First-principles data

Ni2GeSi, (100)-oriented film, about 9 Å thick, with Pt for the outermost Ge by DFT-PBE → calculated band gap 0.00 eV
orthorhombic HfSnO4 (Cmmm), indium substituting for tin (InSn), under +3% of biaxial strain in the (001) plane ({001} on the underlying tetragonal axes), 1 in 4 by DFT-PBEsol → cell length a 6.977 Å, cell parameter along the b axis 7.029 Å, c-axis length 3.161 Å, mean dopant–neighbour distance over the 6 closest atoms 2.181 Å, change in average atomic volume 0.686 %
tetragonal CaMgF4 (P4/mmm) by DFT (LDA) (remark: doubtful: it includes the strain energy of another functional's geometry) → ΔE_mix vs. Fm-3m CaF2 and Fm-3m MgF2 44.80 meV/atom
chalcopyrite AgInSe2 by LAK (remark: doubtful: it includes the strain energy of another functional's geometry) → enthalpy of formation -0.60 eV/atom [experiment: formation enthalpy -241.8 kJ/mol]
monoclinic Na3Li3Cl4Br2 (C2/m) by DFT-PBEsol (remark: doubtful: the cell and its end members may not have kept one structure) → ΔE_mix vs. Immm Li3Cl2Br and Immm Na3Cl2Br 18.60 meV/atom
monoclinic HfTiO4 (P21/m), phosphorus substituting for oxygen (PO) (next to 1 Ti), 1 in 32 by DFT (r2SCAN) (remark: doubtful: it includes the strain energy of another functional's geometry) → energy of substitution 6.93 eV
orthorhombic YScAl2N4 (Cmmm) by DFT-PBE → average volume per atom 11.2 Å3/atom
Rb2CdCl4 (I4/mmm), (100) surface, 13.0 Å film by DFT-PBE (remark: doubtful: it includes the strain energy of another functional's geometry) → surface energy σ 0.14 J m-2